Calculated properties

Compound  Space group  System  Theory  Remark  Result
Ta  Im-3m  randomly placed Rh atoms on Ta sites, 12.0 per 100 lattice sites, atoms at rest, averaged over directions  LDA + Kubo-Greenwood on PBEsol geometries  -  residual resistivity 31.9 μΩ cm; residual resistivity per defect concentration 2.7 μΩ cm per % of sites
alpha-quartz silica  -  Na at an interstitial site paired with a C atom occupying an O lattice site, charge 0, spin 1/2, about C1 symmetry, nucleus: Si with 3 O at 1.61 to 1.62 Å and 1 C at 1.82 Å, 1.82 Å from the atom with the most spin  r2SCAN on HSE06 geometries  the isotropic part lacks core polarization  isotropic ²⁹Si hyperfine coupling a 46.8 MHz; axial ²⁹Si hyperfine coupling b (A∥ = a + 2b) -1.25 MHz